Calculations on F substituting for Cl (site 2 of 3) in Li6Cl5Br [P2/m] (1 in 10) with SevenNet-l3i5+D3(BJ) (machine-learned potential) yield a substitution energy of -1.46 eV.
With r2SCAN+D3(BJ)-ATM, we obtain for a freestanding sheet of VWS4 [C2/m, No. 12] (1 layer) an energy of formation of -0.96 eV/atom.
With PET-OMat-S (machine-learned potential), we obtain for a neutral Sc vacancy in GaInSc2N4 [R-3m, No. 166] (32-atom cell, from the pure elements) a defect formation energy of 8.20 eV.
Calculations on VTaSnS6 [P312, No. 149] with PBE+D3(BJ) yield a net moment of 0.13 μB/atom.